Crystal & Symmetry & Method & Remark & ΔEf [eV atom⁻¹] & expt. \\
\hline
CuYOS & R-3m, no. 166 & HSE06 & - & -2.2 & - \\
Rb2I2Br3Cl & R3m, no. 160 & PET-MAD-S 1.6 (machine-learned potential) & - & -1.2 & - \\
TaWSi2C4 & P3m1 & AM05 & - & 0.1 & - \\
CsHgInBr6 & P312 & PET-OMat-S+D3(BJ) (machine-learned potential) & - & -1.2 & - \\
palladium monosilicide (PdSi) & P4/nmm, no. 129 & AM05 & - & -0.6 & PdSi (Pnma): formation enthalpy -57.8 kJ/mol \\
In7As2Sb5 & R3m & PBEsol & - & -0.1 & - \\
Mo2W8NbTa & Cm, no. 8 & r²SCAN & - & -0.1 & - \\
SnLaAg & P63/mmc, no. 194 & optB88-vdW & doubtful: it includes the strain energy of another functional's geometry & -0.6 & - \\
HgAuCsTe2 & Cmme, no. 67 & LDA & doubtful: it includes the strain energy of another functional's geometry & -0.4 & - \\
Sn2Hf2Se5S3 & Cm, no. 8 & rev-vdW-DF2 & - & -1.0 & - \\
CuAl4Si & R-3m & HSE06 & doubtful: it includes the strain energy of another functional's geometry & 0.0 & - \\
TiZrHfS6 & Cm, no. 8 & rVV10 & - & -1.6 & - \\
ZrHf3O8 & I-42m, no. 121 & r²SCAN & - & -3.9 & - \\
TaNbC & P21/m, no. 11 & vdW-DF2 & - & -0.5 & - \\
Zr3NbTi4Ge4 & Amm2 & PBEsol & - & -0.8 & - \\
Al2RhNi & P4/mmm, no. 123 & RPA@r²SCAN & - & -0.8 & - \\
TlSeO3F & P21/m, no. 11 & r²SCAN+D3(BJ) & - & -1.1 & - \\
HfNbSe2Te2 & P-3m1 & rVV10 & - & -0.8 & - \\
Ni2LiNaO4 & P-1, no. 2 & WC & doubtful & -1.4 & - \\
RbVBr6 & C2/m & N12 & - & -0.9 & - \\
WRu3C4 & R3m & SevenNet-l3i5 (machine-learned potential) & - & 0.5 & - \\
AlCuPt & P-3m1, no. 164 & r²SCAN-L & - & -0.6 & - \\
CuRu2Mo & I4/mmm, no. 139 & LDA & - & 0.1 & - \\
GaInSc3N5 & Imm2, no. 44 & HSE06 & - & -1.2 & - \\
Ga5PAs2Sb2 & Imm2, no. 44 & PET-OMat-S (machine-learned potential) & - & -0.2 & - \\
Cs2NaAlBrF5 & I4mm & r²SCAN+D3(BJ) & - & -3.1 & - \\
In3CuSb2Te2 & P-4m2, no. 115 & BEEF-vdW & - & -0.2 & - \\
Ga6AgLa & P4/mmm, no. 123 & PET-OMAD-S (machine-learned potential) & - & -0.3 & - \\
AlZnIrTi & F-43m, no. 216 & MS0 & - & -0.7 & - \\
LiKGeCl6 & F-43m, no. 216 & r²SCAN+rVV10 & - & -1.5 & - \\
AlIn4N5 & I-4m2, no. 119 & PBEsol & - & -0.2 & - \\
Ni2TiCoN & P4/mmm, no. 123 & vdW-DF-cx & doubtful: it includes the strain energy of another functional's geometry & -0.3 & - \\